Computed values

orthorhombic Ba2Bi2Pb (No. 36) by DFT (PBEsol) → formation enthalpy -0.69 eV/atom
trigonal Sb2SiZn (No. 156) by SCAN (remark: doubtful: it includes the strain energy of another functional's geometry) → formation enthalpy 0.14 eV/atom
rhombohedral AlC3Hf5Si (No. 160) by SevenNet-l3i5 (machine-learned potential) → formation enthalpy -0.84 eV/atom
orthorhombic HfO8Si2Zr (No. 44) by r2SCAN meta-GGA → formation enthalpy -3.18 eV/atom
Hg3Zn2S3Se2 (R3m) by SevenNet-l3i5 (machine-learned potential) → formation enthalpy -0.38 eV/atom
tetragonal AsBrCaSr (No. 123) by WC → formation enthalpy -1.67 eV/atom
Ta2Nb2C3Si (R3m) by revPBE (remark: doubtful: it includes the strain energy of another functional's geometry) → formation enthalpy -0.52 eV/atom
tetragonal Fe2Pt (No. 139) by MACE-MPA-0 (machine-learned potential) → formation enthalpy -0.12 eV/atom
orthorhombic Al6Ni3Rh2Ru (No. 25) by SevenNet-0 (machine-learned potential) → formation enthalpy -0.83 eV/atom
CuGaO2 (Cmmm), started as Cmmm (form 1) by DFT-LDA (remark: doubtful: it includes the strain energy of another functional's geometry) → formation enthalpy -1.29 eV/atom
Sr3ZnFe2O6 (P4/mmm) by DFT (PBEsol) → formation enthalpy -2.01 eV/atom
hexagonal BeMnN2 (No. 194) by WC (remark: doubtful: it includes the strain energy of another functional's geometry) → formation enthalpy -0.39 eV/atom
Ga2AlP2As (P3m1) by DFT (PBEsol) → formation enthalpy -0.42 eV/atom
hexagonal N6Ta5V (No. 189) by DFT (PBEsol) → formation enthalpy -1.34 eV/atom
hexagonal Al2Fe2GeHo (No. 191) by DFT (PBE) → formation enthalpy -0.36 eV/atom
tetragonal GeNbO8SiY (No. 119) by RPBE (remark: doubtful: it includes the strain energy of another functional's geometry) → formation enthalpy -2.34 eV/atom
tetragonal As2Ge4Nb3Sb2Ta (No. 107) by SevenNet-l3i5 (machine-learned potential) → formation enthalpy -0.35 eV/atom
RuCo6Ni (Pm) by MACE-MPA-0 (machine-learned potential) → formation enthalpy 0.09 eV/atom
CsCu2Cl3 (Cmcm) by SevenNet-0+D3(BJ) (machine-learned potential) (remark: doubtful: it relaxed to a cell whose proportions differ from the given one's by over 8%) → formation enthalpy -1.06 eV/atom
rhombohedral PbS5Zn4 (No. 160) by r2SCAN meta-GGA (remark: doubtful: it includes the strain energy of another functional's geometry) → formation enthalpy -0.83 eV/atom
tetragonal Cl3HRb4 (No. 123) by r2SCAN meta-GGA (remark: doubtful: it includes the strain energy of another functional's geometry) → formation enthalpy -1.71 eV/atom
TiNi2Al (Fm-3m) by DFT-LDA → formation enthalpy -0.67 eV/atom
orthorhombic Br3I3Rb2Sn (No. 42) by DFT (PBE) → formation enthalpy -1.16 eV/atom
monoclinic O9Pb3Sn2Ti (No. 6) by DFT (PBEsol) → formation enthalpy -1.79 eV/atom